Calculated properties

crystal & space group & theory & result \\
\hline
Sc$_4$ZnAl$_3$ & No. 166 & r2SCAN & Re ε$_r$ at 633 nm wavelength -0.70; ε″(633 nm) 29 \\
Sr$_3$Au$_4$Bi$_2$ & No. 12 & r²SCAN+rVV10 & bismuth electric field gradient (V$_{zz}$) -51.5 ×10²¹ V/m²; (V$_{xx}$ − V$_{yy}$)/V$_{zz}$ at the Bi site 0.22; magnitude of the Bi quadrupole coupling constant 526 MHz; highest NQR transition frequency for Bi 87.3 MHz \\
AgCd$_2$GaS$_4$ & No. 121 & r2SCAN & ∂E$_g$/∂p 39.1 meV/GPa; theoretical band-gap deformation potential dE_g/d ln V -2.49 eV; theoretical direct band gap deformation potential ∂E$_g$,dir/∂ln V -2.49 eV; bulk modulus under hydrostatic loading 63.7 GPa \\
La$_2$Pd$_6$Sn & No. 164 & r2SCAN & lanthanum electric field gradient (V$_{zz}$) -1.05 ×10²¹ V/m²; (V$_{xx}$ − V$_{yy}$)/V$_{zz}$ at the La site 0.00; magnitude of the La quadrupole coupling constant 5.24 MHz; highest NQR transition frequency for La 1.12 MHz; palladium electric field gradient (V$_{zz}$) -9.93 ×10²¹ V/m²; (V$_{xx}$ − V$_{yy}$)/V$_{zz}$ at the Pd site 0.80 \\